Crystal & Space group & System & Method & Remark & Result \\
\hline
SiCl₄ adsorbed on the (0001) face of β-Si₃N₄ carrying 6.0 × 10¹⁴ cm⁻² OH and 6.0 × 10¹⁴ cm⁻² NH & - & molecularly adsorbed at 0.67 per nm² & RPBE-D3//r2SCAN+rVV10 & not checked against measurements; the surface is metastable, as it has a lower form & E_ads (negative for stable adsorption) -0.37 eV \\
R-stacked bilayer WS₂ sliding from the AbA BcB to the AbA CaC configuration & - & biaxial strain of -2%, stacking sequence read from the bottom up, capital letters denote anions & rev-vdW-DF2 & not checked against measurements; sensitive to the choice of valence shells & binding energy between the layers 22.63 meV/Å²; E_barrier for interlayer sliding 14.11 meV per unit cell; areal sliding energy barrier 1.688 meV/Å²; maximum shear stress along the interlayer sliding path 477 MPa \\
free pair of neutral magnesium and cesium atoms & - & lowest state found, E(AB) − E(A) − E(B) & scalar-relativistic ωB97M-V & not checked against measurements & potential energy of interaction with the atoms 1.1 Å apart 89.05 eV; potential energy of interaction with the atoms 1.2 Å apart 64.81 eV; potential energy of interaction with the atoms 1.3 Å apart 47.74 eV; potential energy of interaction with the atoms 1.4 Å apart 35.29 eV; potential energy of interaction with the atoms 1.5 Å apart 26.11 eV; potential energy of interaction with the atoms 1.6 Å apart 19.38 eV \\
GaN & - & Pt atom occupying a Ga lattice site, total magnetic moment 3 μB for q = 0 and 2 μB for q = -1 & HISS & this method missed its lab check & acceptor ionization energy (0/-) 2.72 eV; charge-state transition level (0/-) under the CBM 1.34 eV \\
gas-phase TiCl₄(AsH₃) fragmenting into TiCl₃(AsH₃) and atomic chlorine & - & - & B2GP-PLYP-D3(BJ)//ωB97X-D3(BJ) & not checked against measurements & bond strength (BDE, 0 K) 3.52 eV \\
gas-phase dissociation PtHMe3⁺ → PtHMe2⁺ + CH3 & - & - & ωB97M-V//ωB97X-D3(BJ) & not checked against measurements & D(0 K) 0.95 eV \\
diffusion of the W self-interstitial along the (211) twin boundary in C11b WSi2 & - & - & r2SCAN & not checked against measurements; the defect's lowest form includes an antisite, and might come apart; a path might leave an antisite behind; may depend on the cell's width & migration activation energy Ea,m parallel to [12̄0] 2.69 eV; migration activation energy Ea,m parallel to [215̄] 2.69 eV; migration barrier along the easiest direction, referenced to bulk 1.04 eV; migration barrier in the easiest direction minus the bulk's, plus the segregation energy -4.90 eV \\
LiF(100) & - & reaction Li(OCH3)* → Li vacancy + Li(OCH3)(g) at a top Li atom (originally bonded to 5 F), 1.18 nm² slab cell & ωB97M-V//r2SCAN+rVV10 & not checked against measurements & energy required for desorption of the etch product 3.80 eV \\
[ScF₄(H₂O)₂]⁻ dissolved in water & - & octahedral coordination, spin singlet & ωB97M-V/SMD//B3LYP-D4 with no outer waters & - & min. Sc-F Wiberg bond order (WBO) 0.53; max Wiberg BO for Sc–F bonds 0.59; Wiberg bond index for Sc–O(aqua) 0.24 \\
CuAu-I ordered InGaAs2 & P-4m2 & vacancy of In, an ordered alloy, in its lowest form at each charge & HSE06 & not checked against measurements & Fermi level above EV at which the stable charge state changes between -1 and -2, for a hydrostatic volume change of -1.5% 0.463 eV; Fermi level above EV at which the stable charge state changes between -1 and -2, for a hydrostatic volume change of +1.5% 0.460 eV; defect level E(-1/-2) − Ev, (001) biaxial strain of -2% 0.490 eV; CTL (-1/-2) from the valence band edge at -1% strain, uniaxial loading along [100] of the tetragonal unit cell, most favourable orientation 0.384 eV; CTL (-1/-2) from the valence band edge at +1% strain, uniaxial loading along [100] of the tetragonal unit cell, most favourable orientation 0.383 eV \\
Zr₅Sb₃S & #193 & DFT-r2SCAN optimised crystal structure & r2SCAN & - & ballistic-limit conductance per cross-sectional area, current crossing the (0001) plane 0.400 ×10¹⁵ S/m²; ballistic-limit conductance per cross-sectional area, current crossing the (101̄0) plane 0.252 ×10¹⁵ S/m²; ballistic-limit conductance per cross-sectional area, current crossing the (112̄0) plane 0.256 ×10¹⁵ S/m²; ballistic-limit conductance per cross-sectional area, current crossing the (101̄1) plane 0.361 ×10¹⁵ S/m² \\
a Si dangling bond (backed by two Ge and one O) near the interface of HfO2/SiO2 on Si0.75Ge0.25(001) strained to Si & - & 0.4 Å into the Si0.75Ge0.25 from interface 4, the lower (001) face of Si0.75Ge0.25 against SiO2, total charge 0, reaction: Si-H + H′2 → Si-H′ + HH′ & RPBE & one path at one site in one model; the same calculation in HSE06 missed its lab check & reverse reaction barrier 2.32 eV \\
clean W(110) surface & - & tetrakis(dimethylamido)hafnium adsorbed on a full inhibitor layer of 2,2,6,6-tetramethyl-3,5-heptanedione (enol) (bound by Hthd → C11H19O2* + ½ H2; 1.3 per nm²), less one molecule per cell,, in-plane cell area 1.48 nm² & optB88-vdW//r2SCAN+rVV10 & not checked against measurements & adsorption energy for molecular (undissociated) adsorption, negative if favourable -2.79 eV \\
bimolecular surface reaction of Al(CH₃)₃Cl and MoOCl₃ adsorbates to Al(CH₃)₂Cl and MoO(CH₃)Cl₃ adsorbates on the (321) face of molybdenum & - & - & r2SCAN+rVV10//rev-vdW-DF2 & this method puts whole depositions too far uphill & reaction energy with each species adsorbed separately -0.32 eV \\
the gas-phase ion-pair formation e⁻ + Hguan → guan⁺ (rearranged) + H⁻ + e⁻ & - & parent molecule: N,N'-diisopropyl-N'',N''-dimethylguanidine, guan: the neutral radical of the N,N'-diisopropyl-2-dimethylamidoguanidinato ligand & ωB97M-V//ωB97X-D3(BJ) & not checked against measurements & thermochemical threshold Eth(0 K) 8.80 eV \\
the gas-phase dissociative electron attachment e⁻ + CHCl2I → CCl2I + H⁻ & - & - & CCSD(T)//ωB97X-D3(BJ) & not checked against measurements & thermochemical threshold Eth(0 K) 3.20 eV \\
hexagonal La2O3 & P-3m1 & interstitial Pd & HSE06 & - & shortest Pd–O bond length, q = +4 2.06 Å; shortest Pd–O bond length, q = +2 2.04 Å; shortest Pd–O bond length, q = +1 2.29 Å; shortest Pd–O bond length, q = 0 2.09 Å \\
interstitial H at the interfaces of Si₃N₄ on both polar surfaces of Al₀.₂₅Ga₀.₇₅N & - & 3.6 Å into the Al0.25Ga0.75N from interface 1, the metal face, (0001), of Al0.25Ga0.75N against Si3N4, bonded to 1 N at charge +1, bonded to 1 Al + 2 Ga at charge -1 & r2SCAN & one site in one model; shallow levels aren't counted; its depth differs with its charge & lowest-energy charge state with the Fermi level at the Al₀.₂₅Ga₀.₇₅N valence band edge 1 e; most stable defect charge when the Fermi energy is at the bottom of the Al₀.₂₅Ga₀.₇₅N conduction band -1 e \\
gaseous SFCl & - & name: chlorofluorosulfur & PBE0-D3(BJ)//ωB97X-D3(BJ) & not checked against measurements & vertical IE 9.73 eV; vertical electron detachment energy of the anion 3.49 eV \\
gas-phase oxidative addition Ru(PhEt) + CH3CH2I → Ru(C2H5)(PhEt)I & - & PhEt: ethylbenzene & ωB97X-V & - & Hirshfeld atomic charge on ruthenium in reactant 1 0.20 e \\
Co(acac)3/purge/AlH(CH₃)₂/purge sequence for thermal CoAl ALD on the Al/Co-terminated CoAl(110) substrate & - & doses: 10 Pa for 2 s then 100 Pa for 10 s, with 5 s purges, acac: acetylacetonate & a mean-field microkinetic model on rev-vdW-DF2 (worse than guessing on published processes) & this model missed its lab check; the model has no sink for the precursor's carbon, so any that stays limits growth; the cycles deposit an excess of the co-reactant's metal, with solid C favoured; the co-reactant alone keeps depositing its own metal & net Al loading per cycle at T = 200 °C 2.5 atoms/nm²; net Co loading per cycle at T = 200 °C 0.00 atoms/nm²; net Al loading per cycle at T = 300 °C 500 atoms/nm²; net Co loading per cycle at T = 300 °C 0.00 atoms/nm²; net Al loading per cycle at T = 400 °C 7700 atoms/nm²; net Co loading per cycle at T = 400 °C 0.00 atoms/nm² \\
amorphous Ga-Zn-O with Ga:Zn = 1:5 & - & O atom (bonded to 1 Ga and 2 Zn; 3.84 Å from the defect) at an O vacancy (charge +2; the missing O was bonded to 4 Zn; nearest metals Zn at 2.3 Å, Zn at 2.7 Å, Zn at 2.8 Å, Zn at 3.4 Å and Zn at 3.7 Å) & HSE06 on r2SCAN geometries & such values missed their lab check; a learned potential made the glass & C_Q (e²qQ/h) of ¹⁷O 5.70 MHz \\
Nb & Im-3m & interstitial F, in the lowest form on its migration path & r2SCAN & the same calculation in PBEsol missed its lab check & P_min, lowest principal value of the elastic dipole tensor Pij (P > 0 for expansion) 9.9 eV; P2, elastic dipole tensor eigenvalue with P1 ≤ P2 ≤ P3 (positive for expansion) 9.9 eV; largest eigenvalue of the defect force-dipole tensor (positive when the defect expands the lattice) 15.8 eV \\
gaseous NiCl(NMe3) & - & name: chloro(trimethylamine)nickel & ωB97M-V//ωB97X-D3(BJ) & not checked against measurements; an electronic state is unsure & adiabatic ionization energy 7.47 eV \\